Simulation summary

[HSE06 ΔSCF on r2SCAN+rVV10 geometries] hydroxylated monoclinic HfO2(-111), with 2.3 terminal OH and 2.3 bridging OH per nm², P atom (bonded to 3 Cl) of intact adsorbed PCl3, coverage 0.76 per nm² (remark: not checked against measurements; at best metastable, as a reacted form is lower; less sure, as electrons probably drifted into a level that the hole pulls down): core-level P 2p3/2 binding-energy shift (relative to P bonded to 3 Cl in gaseous PCl3) = -0.89 eV
[r2SCAN ΔSCF on r2SCAN+rVV10 geometries] clean C54-TiSi2(001), P atom (bonded to 3 Cl, and to Ti of the surface) of intact adsorbed PCl3, coverage 0.64 × 10¹⁴ cm⁻² (remark: not checked against measurements; the thin slab distorts; the surface is metastable, as it has a lower form; at best metastable, as a reacted form is lower): core-level P 2p3/2 binding-energy shift (relative to P bonded to 3 Cl in gaseous PCl3, after adding the adsorbate-free surface's work function) = -4.15 eV, initial-state part of the P 2p3/2 shift (relative to P bonded to 3 Cl in gaseous PCl3, after adding the adsorbate-free surface's work function) = -0.46 eV, final-state (screening) part of the P 2p3/2 shift (relative to P bonded to 3 Cl in gaseous PCl3, after adding the adsorbate-free surface's work function) = -3.69 eV
[PBEsol ΔSCF on r2SCAN+rVV10 geometries] clean Si-Co-Si trilayer-terminated CoSi2(111), P atom (bonded to 3 Si and Co of the surface) of reacted PCl3 (split into P (on Co and Si), 2 × Cl (on Si) and Cl (on Co and Si)), coverage 0.91 × 10¹⁴ cm⁻² (remark: not checked against measurements; other products may be lower): core-level P 2p3/2 binding-energy shift (relative to P bonded to 3 Cl in gaseous PCl3, after adding the adsorbate-free surface's work function) = -5.13 eV